Simulation summary

crystal, system, functional, result
gaseous LaI3, name: lanthanum triiodide, ωB97M-V//ωB97X-D3(BJ), La 5d weight in the excess-electron MO of the relaxed anion 62 %; La 6s weight in the excess-electron MO of the relaxed anion 33 %; weight of the relaxed anion's excess-electron orbital outside the span of the occupied free-atom shells 6 %; excess-electron orbital RMS radius (optimised anion) 2.2 angstrom
gaseous La(iPrCp), name: (isopropylcyclopentadienyl)lanthanum, ωB97M-V//ωB97X-D3(BJ), La 5d weight in the excess-electron MO of the relaxed anion 73 %; La 6s weight in the excess-electron MO of the relaxed anion 11 %; C 2p weight in the excess-electron MO of the relaxed anion 8 %; weight of the relaxed anion's excess-electron orbital outside the span of the occupied free-atom shells 8 %; excess-electron orbital RMS radius (optimised anion) 2.2 angstrom
gaseous LaCl3(AsH3), name: (arsine)trichlorolanthanum, ωB97M-V//ωB97X-D3(BJ), La 5d weight in the excess-electron MO of the relaxed anion 48 %; La 6s weight in the excess-electron MO of the relaxed anion 28 %; H 1s weight in the excess-electron MO of the relaxed anion 5 %; weight of the relaxed anion's excess-electron orbital outside the span of the occupied free-atom shells 13 %; excess-electron orbital RMS radius (optimised anion) 2.4 angstrom